DFT (r2SCAN) gives cubic SiC (3C, F-43m) with 3.7% of the silicon atoms replaced by tin (1.8×10²¹ cm⁻³) (neutral dopants in a periodic supercell, undoped r2SCAN lattice parameters) (remark: not checked against measurements) an average relative lattice constant change expected on relaxing the supercell of 0.605 %, a relative change in lattice parameter per unit dopant concentration of 3.38 Å^3 and a calculated energy gap change attributable purely to doping-induced lattice strain of 0.012 eV. DFT (r2SCAN) predicts that cubic SiC (3C, F-43m) with 6.25% of the carbon atoms replaced by phosphorus (3.0×10²¹ cm⁻³) (neutral dopants in a periodic supercell, undoped r2SCAN lattice parameters) (remark: not checked against measurements) has an average relative lattice constant change expected on relaxing the supercell of 1.190 %, a relative change in lattice parameter per unit dopant concentration of 3.94 Å^3 and a calculated energy gap change attributable purely to doping-induced lattice strain of 0.023 eV. DFT (r2SCAN) gives zinc-blende SiC (3C, F-43m) containing 4.5×10²⁰ In atoms/cm³ in place of 0.926% of the C atoms (neutral dopants in a periodic supercell, undoped r2SCAN lattice parameters) (remark: not checked against measurements) an average relative lattice constant change expected on relaxing the supercell of 0.333 %, a relative change in lattice parameter per unit dopant concentration of 7.43 Å^3 and a calculated energy gap change attributable purely to doping-induced lattice strain of 0.006 eV. DFT (r2SCAN) gives ZnO:Al (P63mc, [Al] = 1.2×10²¹ cm⁻³, 2.78% of Zn sites) (neutral dopants in a periodic supercell, undoped r2SCAN lattice parameters) (remark: not checked against measurements) an average relative lattice constant change expected on relaxing the supercell of -0.022 %, a fractional change in the c lattice constant if the supercell were relaxed of 0.074 %, a fractional change in lattice spacing normal to c if the supercell were relaxed of -0.070 %, a relative change in lattice parameter per unit dopant concentration of -0.19 Å^3 and a calculated energy gap change attributable purely to doping-induced lattice strain of -0.001 eV. DFT (r2SCAN) predicts that InGaZnO4 (R3m) with Be on 25% of the Zn sites (3.1×10²¹ cm⁻³) (crystal with Ga and Zn in separate layers, periodic array of neutral dopants, at the undoped r2SCAN lattice) (remark: not checked against measurements) has an average relative lattice constant change expected on relaxing the supercell of -0.994 %, a fractional change in the c lattice constant if the supercell were relaxed of -1.894 %, a fractional change in lattice spacing normal to c if the supercell were relaxed of -0.544 %, a relative change in lattice parameter per unit dopant concentration of -3.24 Å^3 and a calculated energy gap change attributable purely to doping-induced lattice strain of 0.138 eV. DFT (r2SCAN) predicts that InP (F-43m) with Be on 3.12% of the In sites (6.1×10²⁰ cm⁻³) (periodic array of neutral dopants, at the undoped r2SCAN+rVV10 lattice) (remark: not checked against measurements) has an average relative lattice constant change expected on relaxing the supercell of -0.502 %, a relative change in lattice parameter per unit dopant concentration of -8.18 Å^3 and a calculated energy gap change attributable purely to doping-induced lattice strain of 0.088 eV. DFT (r2SCAN) gives tetragonal SnO₂ (P42/mnm) doped with 5.7×10²⁰ cm⁻³ Ge (2.08% of the Sn sites) (neutral dopants in a periodic supercell, undoped r2SCAN lattice parameters) (remark: not checked against measurements) an average relative lattice constant change expected on relaxing the supercell of -0.166 %, a fractional change in the c lattice constant if the supercell were relaxed of -0.207 %, a fractional change in lattice spacing normal to c if the supercell were relaxed of -0.145 %, a relative change in lattice parameter per unit dopant concentration of -2.88 Å^3 and a calculated energy gap change attributable purely to doping-induced lattice strain of 0.059 eV. DFT (r2SCAN) predicts that InP:Ge (F-43m, [Ge] = 1.2×10²¹ cm⁻³, 6.25% of the In sublattice) (ordered neutral dopants, lattice constants fixed at pristine r2SCAN+rVV10 values) (remark: not checked against measurements) has an average relative lattice constant change expected on relaxing the supercell of -0.163 %, a relative change in lattice parameter per unit dopant concentration of -1.33 Å^3 and a calculated energy gap change attributable purely to doping-induced lattice strain of 0.029 eV. DFT (r2SCAN) gives InGaZnO4 (R3m) with W on 25% of the In sites (3.1×10²¹ cm⁻³) (crystal with Ga and Zn in separate layers, periodic array of neutral dopants, at the undoped r2SCAN lattice) (remark: not checked against measurements) an average relative lattice constant change expected on relaxing the supercell of -0.044 %, a fractional change in the c lattice constant if the supercell were relaxed of -0.487 %, a fractional change in lattice spacing normal to c if the supercell were relaxed of 0.178 %, a relative change in lattice parameter per unit dopant concentration of -0.14 Å^3 and a calculated energy gap change attributable purely to doping-induced lattice strain of 0.016 eV. DFT (r2SCAN) gives β-Ga₂O₃ (space group C2/m) doped with 6.3×10²⁰ cm⁻³ W substituting for 1.67% of the Ga (periodic array of neutral dopants, site beside 6 O, at the undoped r2SCAN lattice, site symmetry m) (remark: not checked against measurements) an average relative lattice constant change expected on relaxing the supercell of 0.183 %, a lattice strain along a if the cell were freed of 0.190 %, a lattice strain along b if the cell were freed of 0.244 %, a lattice strain normal to a and b if the cell were freed of 0.113 %, a relative change in lattice parameter per unit dopant concentration of 2.88 Å^3 and a calculated energy gap change attributable purely to doping-induced lattice strain of -0.042 eV. DFT (r2SCAN) gives P6_3mc ZnO with a substitutional Ga_Zn concentration of 8.8×10²⁰ cm⁻³ (2.08% of Zn sites) (neutral dopants in a periodic supercell, undoped r2SCAN lattice parameters) (remark: not checked against measurements) an average relative lattice constant change expected on relaxing the supercell of 0.079 %, a fractional change in the c lattice constant if the supercell were relaxed of 0.166 %, a fractional change in lattice spacing normal to c if the supercell were relaxed of 0.035 %, a relative change in lattice parameter per unit dopant concentration of 0.89 Å^3 and a calculated energy gap change attributable purely to doping-induced lattice strain of -0.005 eV. DFT (r2SCAN) gives Sb-doped SiGe (F-43m, 8.7×10²⁰ cm⁻³, 3.7% of Ge sites substituted) (chemically ordered alloy, periodic neutral impurities, r2SCAN lattice of the undoped host) (remark: not checked against measurements) an average relative lattice constant change expected on relaxing the supercell of 0.246 %, a relative change in lattice parameter per unit dopant concentration of 2.83 Å^3 and a calculated energy gap change attributable purely to doping-induced lattice strain of 0.011 eV. DFT (r2SCAN) predicts that 3C-SiC (F-43m) with As on 3.7% of the C sites (1.8×10²¹ cm⁻³) (periodic array of neutral dopants, at the undoped r2SCAN lattice) (remark: not checked against measurements) has an average relative lattice constant change expected on relaxing the supercell of 0.906 %, a relative change in lattice parameter per unit dopant concentration of 5.06 Å^3 and a calculated energy gap change attributable purely to doping-induced lattice strain of 0.018 eV. DFT (r2SCAN) predicts that InGaZnO₄ (space group R3m) with 6.25% Ca substitution on the Zn sublattice (7.7×10²⁰ cm⁻³) (periodically doped crystal with unmixed Ga and Zn layers, dopants neutral, r2SCAN cell kept as before doping) (remark: not checked against measurements) has an average relative lattice constant change expected on relaxing the supercell of 0.226 %, a fractional change in the c lattice constant if the supercell were relaxed of 0.368 %, a fractional change in lattice spacing normal to c if the supercell were relaxed of 0.155 %, a relative change in lattice parameter per unit dopant concentration of 2.95 Å^3 and a calculated energy gap change attributable purely to doping-induced lattice strain of -0.030 eV. DFT (r2SCAN) gives Ga-doped SiGe (F-43m, 2.2×10²⁰ cm⁻³, 0.926% of Ge sites substituted) (chemically ordered alloy, periodic neutral impurities, r2SCAN lattice of the undoped host) (remark: not checked against measurements) an average relative lattice constant change expected on relaxing the supercell of 0.003 %, a relative change in lattice parameter per unit dopant concentration of 0.16 Å^3 and a calculated energy gap change attributable purely to doping-induced lattice strain of 0.000 eV. DFT (r2SCAN) predicts that silicon (space group Fd-3m) substitutionally doped with germanium to 9.2×10²⁰ atoms/cm³ (1.85 atomic percent) (neutral dopants in a periodic supercell, undoped r2SCAN lattice parameters) has an average relative lattice constant change expected on relaxing the supercell of 0.070 % and a relative change in lattice parameter per unit dopant concentration of 0.76 Å^3.